Crystal  Symmetry  Method  Result
ScTiNi4Ga2  P-6m2, No. 187  r2SCAN  ε_2^inter(3 eV) 15; ε_2^inter(5 eV) 6.6
EuMgGa3  I-4m2, No. 119  r2SCAN  ε_2^inter(3 eV) 18; ε_2^inter(5 eV) 6.0
ScPdSn  P-62c  r2SCAN  ε_2^inter(3 eV) 16; ε_2^inter(5 eV) 9.1
TiCuZn  P-62m  r2SCAN  ε_2^inter(0.5 eV) 45; ε_2^inter(0.75 eV) 44; ε_2^inter(1 eV) 49; ε_2^inter(1.25 eV) 37; ε_2^inter(1.5 eV) 32; ε_2^inter(2 eV) 23
Y4AuTe2Se  P2/m, No. 10  r2SCAN+rVV10  ε_2^inter(0.5 eV) 34; ε_2^inter(0.75 eV) 28; ε_2^inter(1 eV) 19; ε_2^inter(1.25 eV) 12; ε_2^inter(1.5 eV) 9.7; ε_2^inter(2 eV) 7.1
SrRhIrB2  I-4m2, No. 119  r2SCAN  ε_2^inter(0.5 eV) 69; ε_2^inter(0.75 eV) 29; ε_2^inter(1 eV) 20; ε_2^inter(1.25 eV) 15; ε_2^inter(1.5 eV) 11; ε_2^inter(2 eV) 11
MoRh2Ir  Ama2  r2SCAN  ε_2^inter(3 eV) 39; ε_2^inter(5 eV) 9.4
La4BiTe2S  P2/m, No. 10  r2SCAN+rVV10  ε_2^inter(3 eV) 7.1; ε_2^inter(5 eV) 8.1
NaDyPd6O8  Pm-3, No. 200  r2SCAN  ε_2^inter(0.5 eV) 15; ε_2^inter(0.75 eV) 7.1; ε_2^inter(1 eV) 6.9; ε_2^inter(1.25 eV) 14; ε_2^inter(1.5 eV) 11; ε_2^inter(2 eV) 11
MnCo5  P-62m, No. 189  r2SCAN  ε_2^inter(3 eV) 15; ε_2^inter(5 eV) 5.9
LaMgAl  P63/mmc, No. 194  r2SCAN  ε_2^inter(0.5 eV) 27; ε_2^inter(0.75 eV) 20; ε_2^inter(1 eV) 17; ε_2^inter(1.25 eV) 26; ε_2^inter(1.5 eV) 41; ε_2^inter(2 eV) 30
Mg2AuGa  Fm-3m, No. 225  r2SCAN  ε_2^inter(3 eV) 2.0; ε_2^inter(5 eV) 3.8
Ca3PdPt6B2  R-3m, No. 166  r2SCAN  ε_2^inter(3 eV) 10; ε_2^inter(5 eV) 5.5
SrAuZn  C2/m, No. 12  r2SCAN  ε_2^inter(3 eV) 6.0; ε_2^inter(5 eV) 4.8
Sr2Pt  P-62m  r2SCAN  ε_2^inter(3 eV) 6.7; ε_2^inter(5 eV) 5.1
Ni3RuGe2  Pmc21  r2SCAN  ε_2^inter(3 eV) 13; ε_2^inter(5 eV) 9.7
Sc8CP3Se3  R-3m  r2SCAN  ε_2^inter(0.5 eV) 22; ε_2^inter(0.75 eV) 5.9; ε_2^inter(1 eV) 6.4; ε_2^inter(1.25 eV) 6.5; ε_2^inter(1.5 eV) 6.0; ε_2^inter(2 eV) 4.9
Ba2Pt3CuSb4  P-4m2  r2SCAN  ε_2^inter(3 eV) 9.8; ε_2^inter(5 eV) 7.7
Rh7Pt2  P-31m, No. 162  r2SCAN  ε_2^inter(0.5 eV) 132; ε_2^inter(0.75 eV) 75; ε_2^inter(1 eV) 61; ε_2^inter(1.25 eV) 50; ε_2^inter(1.5 eV) 42; ε_2^inter(2 eV) 29
Ca2LaIr  Pnma, No. 62  r2SCAN  ε_2^inter(0.5 eV) 66; ε_2^inter(0.75 eV) 39; ε_2^inter(1 eV) 26; ε_2^inter(1.25 eV) 21; ε_2^inter(1.5 eV) 17; ε_2^inter(2 eV) 13
Mn2Ge  P-62m, No. 189  r2SCAN  ε_2^inter(3 eV) 12; ε_2^inter(5 eV) 9.2
ScRuAuZn  Pmmm  r2SCAN  ε_2^inter(3 eV) 19; ε_2^inter(5 eV) 6.1
LaYPdAu  Amm2, No. 38  r2SCAN  ε_2^inter(0.5 eV) 69; ε_2^inter(0.75 eV) 49; ε_2^inter(1 eV) 30; ε_2^inter(1.25 eV) 21; ε_2^inter(1.5 eV) 13; ε_2^inter(2 eV) 12
Sr3Tl5  Cmcm, No. 63  r2SCAN  ε_2^inter(3 eV) 6.1; ε_2^inter(5 eV) 4.8
CuAg2Ga8  Immm, No. 71  r2SCAN  ε_2^inter(0.5 eV) 111; ε_2^inter(0.75 eV) 101; ε_2^inter(1 eV) 85; ε_2^inter(1.25 eV) 61; ε_2^inter(1.5 eV) 49; ε_2^inter(2 eV) 28
Y6Te2S  C2/m  r2SCAN+rVV10  ε_2^inter(3 eV) 7.2; ε_2^inter(5 eV) 7.3
Sr2Pd9Al16  Immm, No. 71  r2SCAN  ε_2^inter(0.5 eV) 77; ε_2^inter(0.75 eV) 55; ε_2^inter(1 eV) 38; ε_2^inter(1.25 eV) 29; ε_2^inter(1.5 eV) 23; ε_2^inter(2 eV) 12
TiW2Si6  C222  r2SCAN  ε_2^inter(0.5 eV) 29; ε_2^inter(0.75 eV) 29; ε_2^inter(1 eV) 14; ε_2^inter(1.25 eV) 8.9; ε_2^inter(1.5 eV) 11; ε_2^inter(2 eV) 21
CaMg3Zn3  P21/m, No. 11  r2SCAN  ε_2^inter(3 eV) 7.7; ε_2^inter(5 eV) 2.6
Sr2PdGa4Ge3  P-4m2, No. 115  r2SCAN  ε_2^inter(0.5 eV) 88; ε_2^inter(0.75 eV) 34; ε_2^inter(1 eV) 28; ε_2^inter(1.25 eV) 32; ε_2^inter(1.5 eV) 24; ε_2^inter(2 eV) 25
Sr2Ni3AuSb4  P-4m2, No. 115  r2SCAN  ε_2^inter(3 eV) 9.7; ε_2^inter(5 eV) 7.4
Y2PdGa6  P-3m1  r2SCAN  ε_2^inter(3 eV) 14; ε_2^inter(5 eV) 8.3